Simulation summary

[PBEsol] YOs2Ge2 (I4/mmm): N(E) within ~0.2 eV of E_F = 0.627 states/eV per atom, isotropic shear modulus μ (Hill approximation) = 64.91 GPa, isotropic Young's modulus in the Voigt–Reuss–Hill (VRH) scheme = 172.0 GPa, C11 = 240.1 GPa, C12 = 95.76 GPa, C13 = 140.8 GPa
[r2SCAN] Pt4Ni (I4/mmm): N(E) within ~0.2 eV of E_F = 1.006 states/eV per atom, maximum spin magnetic moment on a single atom = 1.075 μ_B
[r²SCAN+rVV10] cubic Sr (strontium) (Im-3m): N(E) within ~0.2 eV of E_F = 1.504 states/eV per atom, mean Fermi speed = 2.850 10⁵ m/s
[LAK] A15 Mo3Ge, at 3 GPa: N(E) within ~0.2 eV of E_F = 0.475 states/eV per atom
[r²SCAN+rVV10] orthorhombic Co2Te (Cmcm): N(E) within ~0.2 eV of E_F = 0.736 states/eV per atom, spin polarization near the Fermi level = -32.97 %, maximum spin magnetic moment on a single atom = 1.731 μ_B
[BEEF-vdW] tetragonal V5Te4 (I4/m), at 6 GPa (remark: doubtful: the result may owe much to the strain of another method's geometry): N(E) within ~0.2 eV of E_F = 0.643 states/eV per atom, spin polarization near the Fermi level = -8.66 %, maximum spin magnetic moment on a single atom = 0.133 μ_B
[PBEsol] rock-salt InAs (Fm-3m): N(E) within ~0.2 eV of E_F = 0.569 states/eV per atom, mean Fermi speed = 8.465 10⁵ m/s
[HISS] tetragonal Co5Al4Si (P4/mmm): N(E) within ~0.2 eV of E_F = 0.212 states/eV per atom, maximum spin magnetic moment on a single atom = 1.045 μ_B